DFT results

compound  space group  system  method  remark  result
ilmenite-type lithium metaniobate  -  small electron polaron  r2SCAN  -  E_trap 0.84 eV; energy level below the conduction band minimum 2.10 eV; energy cost of the lattice distortion 1.26 eV; hopping barrier 0.16 eV
CuHg₂BS₄  I4̄  self-localized hole  r2SCAN  no self-trapped carrier was found  E_trap 0.00 eV
ordered Mg₀.₁₂₅Zn₀.₈₇₅Se  F4̄3m  self-localized hole  r2SCAN  no self-trapped carrier was found  E_trap 0.00 eV
ScSe₂  C2/m  small electron polaron  r2SCAN  no self-trapped carrier was found  E_trap 0.00 eV
AgAl3As2Se2  P-4m2  self-trapped hole  r2SCAN  no self-trapped carrier was found  E_trap 0.00 eV
Ca₂ZnN₂  I4/mmm  self-localized hole  r2SCAN  no self-trapped carrier was found  E_trap 0.00 eV
Sr4CaO5  I4/m  self-trapped electron  r2SCAN  no self-trapped carrier was found  E_trap 0.00 eV
La₃ONS₂  C2/m  self-localized hole  r2SCAN  -  E_trap 0.29 eV; energy level above the valence band maximum 0.85 eV; energy cost of the lattice distortion 0.56 eV; hopping barrier 0.11 eV
Sn(SeO₃)₂ (stannic selenite)  P2₁/c  self-localized hole  r2SCAN  -  E_trap 0.57 eV; energy level above the valence band maximum 1.61 eV; energy cost of the lattice distortion 1.04 eV
SbP₅O₁₄  Pnma  self-localized hole  r2SCAN  -  E_trap 1.21 eV; energy level above the valence band maximum 2.84 eV; energy cost of the lattice distortion 1.63 eV
Ba₃NF₃  P2₁/m  self-localized hole  r2SCAN  -  E_trap 0.48 eV; energy level above the valence band maximum 1.12 eV; energy cost of the lattice distortion 0.64 eV
Sr2GaNbO6  I4/m  self-trapped electron  r2SCAN  -  E_trap 0.55 eV; energy level below the conduction band minimum 1.41 eV; energy cost of the lattice distortion 0.86 eV
ScSb3Te6  R-3m  self-trapped hole  r²SCAN+rVV10  no self-trapped carrier was found  E_trap 0.00 eV
AgIn3P2Te2  P-4m2  self-trapped hole  r²SCAN+rVV10  no self-trapped carrier was found  E_trap 0.00 eV
GaVO₄ (gallium orthovanadate)  C2/m  self-localized hole  r2SCAN  -  E_trap 0.49 eV; energy level above the valence band maximum 1.43 eV; energy cost of the lattice distortion 0.94 eV; hopping barrier 0.14 eV
IrV₃O₉  C2/c  self-localized hole  r2SCAN  -  E_trap 0.04 eV
ordered Hg₀.₅Zn₀.₅Se  I4̄2d  self-localized hole  r²SCAN+rVV10  no self-trapped carrier was found  E_trap 0.00 eV
AgCd₂InSe₄  I4̄2m  self-localized hole  r²SCAN+rVV10  no self-trapped carrier was found  E_trap 0.00 eV
alpha-stannous selenide  Pnma  small electron polaron  r²SCAN+rVV10  no self-trapped carrier was found  E_trap 0.00 eV
normal spinel dimagnesium titanate  Fd3̄m  self-localized hole  r2SCAN  -  E_trap 0.57 eV; energy level above the valence band maximum 1.58 eV; energy cost of the lattice distortion 1.01 eV
tetragonal Sr₂CaWO₆  -  small electron polaron  r2SCAN  The perfect crystal gains by a distortion that a defect or a carrier set off in another calculation, so it is probably unstable at 0 K, and these numbers are for the undistorted form  E_trap 0.69 eV; energy level below the conduction band minimum 1.39 eV; energy cost of the lattice distortion 0.70 eV
Li₂Ti₆O₁₃ (lithium hexatitanate)  C2/m  small electron polaron  r2SCAN  -  E_trap 0.43 eV; energy level below the conduction band minimum 0.92 eV; energy cost of the lattice distortion 0.49 eV
Sr₂ZnP₂  Cmc2₁  small electron polaron  r²SCAN+rVV10  no self-trapped carrier was found  E_trap 0.00 eV
SrZr₄(AsO₄)₆  R3̄  self-localized hole  r2SCAN  -  E_trap 1.08 eV; energy level above the valence band maximum 2.67 eV; energy cost of the lattice distortion 1.59 eV; hopping barrier 0.34 eV